Calculated properties

When an uncharged 180° domain wall in an SnS-type monolayer of Pb2STe (Pb and S above, Pb and Te below) (started on a row with a lower metal, two walls per 10 cells) is calculated with r2SCAN+rVV10 (remark: not checked against measurements; the wall may be at a saddle, and functionals differ widely), the DW energy E_DW (negative if the striped state is preferred) is 19.80 meV/Å, the domain wall thickness from the maximum gradient between adjacent rows is 4.9 Å and the polar displacement ratio u_max/u_0 (peak between walls over uniform layer) is 0.99.

When an uncharged 180° domain wall in an SnS-type monolayer of PbSnS2 (Sn and S above, Pb and S below) (started on a row with an upper metal, two walls per 10 cells) is calculated with DFT-PBEsol (remark: not checked against measurements; the walls overlap; the wall may be at a saddle, and functionals differ widely), the DW energy E_DW (negative if the striped state is preferred) is 3.11 meV/Å and the polar displacement ratio u_max/u_0 (peak between walls over uniform layer) is 0.73.